DFT results

Q: What does PET-OMat-S (machine-learned potential) give for the (101) surface of Hf2Ni (space group I4/mcm) (10.0 Å film)?
A: The γ_surf is 1.73 J/m^2.

Task: estimate the N12 result for a neutral Pd-site vacancy (12-fold site) in Pd5ScSi (space group P4/mmm) (28-atom host supercell).
Answer: density of electronic states g(E) within roughly 0.4 eV on either side of the Fermi level 0.220 states/eV per atom

Q: What does r2SCAN give for a Se substitutional on B in wurtzite BN (1-in-24 replacement)?
A: The ΔE_sub is 15.01 eV.

Q: What does HSE06 give for a S substitutional on O (3-fold site) in sodalite-type Al6Ca4O13 (S doping level: 7.69%)?
A: The computed widest gap in the density of states around EF is 4.601 eV and the computed energy gap between occupied and unoccupied states is 4.601 eV.

Task: estimate the PBEsol result for Bi2AuSr (space group P4/nmm).
Answer: cell volume per atom 27.8 Å³ per atom

Task: estimate the HSE12 result for a Si substitutional on As in Sc4AsS2 (space group P2_1/m) (1-in-4 replacement).
Answer: density of electronic states g(E) within roughly 0.4 eV on either side of the Fermi level 0.382 states/eV per atom

Q: What does LDA give for CrB-type NbB (space group Cmcm) (remark: doubtful: it includes the strain energy of another functional's geometry)?
A: The formation energy per atom is -0.83 eV/atom.

Task: estimate the MS1 result for the (111) face of Rh6Sc2B (space group Fm-3m) (slab thickness = 18.3 Å) (remark: doubtful: it includes the strain energy of another functional's geometry).
Answer: γ_surf 2.34 J/m^2

Q: What does r2SCAN+rVV10 give for the (110) surface of V4CrCo (space group P4/mmm) (8.2 Å film)?
A: The γ_surf is 3.19 J/m^2.

Q: What does PBEsol give for the (11-20) face of PdVS2 (space group P-6m2) (slab thickness = 6.1 Å)?
A: The γ_surf is 1.25 J/m^2.

Q: What does PBEsol give for Ga substituting for Co in Sr2CoGe2O7 (space group P-421m) (1 in 4) (remark: doubtful: the moment doesn't fit the electron count, so bands are partly filled on this k-mesh)?
A: The total spin magnetic moment of the cell is 8.963 μ_B and the maximum spin magnetic moment on a single atom is 2.391 μ_B.

Q: What does rVV10 give for an ultrathin sheet of InAgP2Se6 (space group P-31c) (2 ML)?
A: The cleaving energy is 0.38 J/m^2.

Task: estimate the LDA+U result for a Fe substitutional on Ti in TiS2 (space group I4_1/amd) (1-in-8 replacement) (remark: doubtful: the moment doesn't fit the electron count, so bands are partly filled on this k-mesh).
Answer: total spin magnetic moment of the cell 4.333 μ_B and maximum spin magnetic moment on a single atom 3.575 μ_B

Q: What does PBEsol give for PtNiCoCr (space group Pmmm) (remark: doubtful)?
A: The bulk modulus K is 227 GPa.

Q: What does PBEsol give for C14 Os2Ce?
A: The cell volume per atom is 17.8 Å³ per atom.

Q: What does HSE06 give for ordered Zr0.5Ti0.5Fe2Zn20 (space group F-43m)?
A: The cell volume per atom is 14.4 Å³ per atom.

Task: estimate the PBEsol result for GaRu6Ge (space group P-6m2) (remark: doubtful: the average over energy may be far from the value at the Fermi level itself, and can even change the other way).
Answer: density of electronic states g(E) within roughly 0.4 eV on either side of the Fermi level 1.310 states/eV per atom

Task: estimate the N12 result for AlV3 (space group Pm-3n).
Answer: density of electronic states g(E) within roughly 0.4 eV on either side of the Fermi level 1.468 states/eV per atom

Task: estimate the LDA result for GeTiSe3 (space group R-3) (remark: doubtful: it includes the strain energy of another functional's geometry).
Answer: formation energy per atom -0.67 eV/atom

Q: What does PBEsol give for the (100) face of ordered AgAlS0.5Se1.5 (space group C2) (slab thickness = 10.8 Å)?
A: The EA is 4.61 eV.

Q: What does PBEsol give for the (110) face of AlMnV4 (space group P4/mmm) (slab thickness = 8.4 Å)?
A: The computed E_gap is 0.00 eV.

Q: What does HSE06 give for an Ir substitutional on Sn in Cr3Si-type SnMo3 (1-in-8 replacement)?
A: The ΔE_sub is -0.28 eV.

Q: What does SevenNet-l3i5 (machine-learned potential) give for neutral C in an interstitial position in CuIr2Zr (space group P4/mmm) (32-atom supercell, referenced to the pure elements)?
A: The ΔEf is 0.71 eV.

Q: What does HSE06 give for a neutral Mo-site vacancy (site 3 of 5) in Mo7TaN8 (space group Cm) (32-atom host supercell)?
A: The density of electronic states g(E) within roughly 0.4 eV on either side of the Fermi level is 0.318 states/eV per atom.

Q: What does HSE06+D3(BJ) give for Sb substituting for Mo (site 3 of 4) in TaMo4Se10 (space group P1) (1 in 8)?
A: The ΔE_sub is 3.83 eV.

Task: estimate the mBEEF result for a Hg substitutional on Cu (site 1 of 2) in enargite-type Cu3PS4 (1-in-12 replacement) (remark: doubtful: it includes the strain energy of another functional's geometry).
Answer: ΔE_sub 1.91 eV

Q: What does r2SCAN+SOC give for a Sb substitutional on Ir in IrNb3 (space group Pm-3n) (1-in-8 replacement)?
A: The ΔE_sub is 1.25 eV.

Task: estimate the TPSS result for IrPTe (space group P213) (remark: doubtful: it includes the strain energy of another functional's geometry).
Answer: formation energy per atom -0.45 eV/atom

Task: estimate the HSE12s result for Ru3NbTaCa (space group I4/mmm).
Answer: cell volume per atom 17.0 Å³ per atom

Task: estimate the PBEsol result for the (10-10) surface of ScIrSn (space group P-62m) (19.5 Å film).
Answer: computed E_gap 0.00 eV

Q: What does r2SCAN give for the (110) face of NiCo3Fe3 (space group I4mm) (slab thickness = 8.7 Å)?
A: The average nearest-neighbour interatomic distance is 2.462 Å, the z_max − z_min of the slab's atomic positions is 7.074 Å and the smallest interatomic separation is 2.440 Å.

Task: estimate the HISS result for the (110) face of GaMnB (space group Cmmm) (slab thickness = 11.1 Å) (remark: doubtful: it includes the strain energy of another functional's geometry).
Answer: γ_surf -0.85 J/m^2